Crystal  Symmetry  System  Method  Remark  Result
O vacancy near the interface of SiO2 on Si3N4  -  interface 2, depth 4.1 Å into a-SiO2, 2 silicon neighbors  HSE06  one site in one model  total spin moment in charge state +1 1 Bohr magnetons; d(Si–Si), shortest across the vacancy in the +1 charge state 5.04 Å; Hirshfeld spin on the main spin-bearing atom, Si, q = +1 0.71 Bohr magnetons
fcc Cu/CsCl-type RuAl interface with (111)/(110) orientation  -  stack given from the bottom up, 18/8 in-plane cell matching, maximum strain 1.3%, parallel close-packed rows  r2SCAN  an idealized interface  areal Bader charge density of the bottom Cu -1.7 e/nm²; net Bader charge per unit area of the upper RuAl 1.7 e/nm²
am-Ga2O3  -  Ga atom (neighbours O at 1.80, 1.83, 1.85 and 1.90 Å; nearest metal Ga at 2.78 Å; 4.29 Å from the defect) at an O vacancy (charge +1; the missing O was bonded to 2 Ga; nearest metals Ga at 1.9 Å, Ga at 2.9 Å, Ga at 3.1 Å, Ga at 3.4 Å and Ga at 3.5 Å)  LAK on r2SCAN geometries  not checked against measurements; a learned potential made the glass; the isotropic part lacks core polarization; this form is never the stable one in HSE06  ⁶⁹Ga Fermi-contact hyperfine constant 22.8 MHz; ⁶⁹Ga hyperfine tensor eigenvalue closest to zero 21.2 MHz; gallium-69 principal hyperfine parameter A of intermediate magnitude 21.9 MHz; principal ⁶⁹Ga HFCC (largest in magnitude) 25.4 MHz
hexagonal NbN  P-6m2  dissolved Mo, rich limits from the elemental reference phases or the onset of spontaneous vacancy formation, neglecting secondary compound phases  optB86b-vdW on r2SCAN geometries  not checked against measurements  equilibrium activation energy for diffusion by the interstitial mechanism, relative to its most stable site (Nb-rich limit) 12.06 eV; equilibrium activation energy for diffusion by the interstitial mechanism, relative to its most stable site (N-rich limit) 14.73 eV